DFT results

When the RuAl film grown by thermal ALD from sequential Ru<sub>3</sub>(CO)<sub>12</sub> and Al(CH<sub>3</sub>)<sub>3</sub> exposures, in that order, on Al-terminated RuAl(100) (doses: 10 Pa for 2 s then 100 Pa for 10 s, with 5 s purges) is calculated with a mean-field microkinetic model on rev-vdW-DF2 (worse than guessing on published processes) (remark: this model missed its lab check; growth from the precursor alone may be false; the model has no sink for the precursor's carbon, so any that stays limits growth; unlimited, CVD-like growth from an endless supply of gas, off the film's composition, with solid C favoured; the co-reactant alone keeps depositing its own metal), the net Al gain per ALD cycle at a substrate temperature of 400 °C is 3.6 atoms/nm² and the net Ru gain per ALD cycle at a substrate temperature of 400 °C is 0.16 atoms/nm².

When the isolated neutral O–Se diatomic system (lowest-energy electronic solution found, head-on encounter, energy as E<sub>CM</sub>) is calculated with scalar-relativistic MP2 (remark: not checked against measurements), the classical turning point at 1000 eV is 0.4091 Å and the classical turning point at 3000 eV is 0.2637 Å.

We ran r2SCAN on a suspended (001)-oriented film, 0.78 nm in thickness, of MoSi<sub>2</sub> (space group I4/mmm, tetragonal) (6 atomic planes, both sides ending in Si 1.29 Å above the adjacent Mo plane as cut, ordered H overlayer adsorbed on the upper side at 9.7 atoms nm⁻², current in the [110] direction at 300 K) (remark: not checked against measurements; for the clean film: very sensitive to the Fermi level) and found that its ballistic conductance normalized to the clean-film value in the same crystallographic direction is 1.76.

When the reaction O-H* + SiH3(NiPr2) → O-SiH3* + HNiPr2 (first ligand exchange) on Ge(100)-(2×1), OH + H on every dimer, non-alternating (all OH on the same side of the dimer row) (1.28 nm² surface cell) is calculated with rev-vdW-DF2//r2SCAN+rVV10 (remark: not checked against measurements; includes a rearrangement after desorption; the by-product is still bonded), the desorption energy of the gas-phase product is -0.15 eV.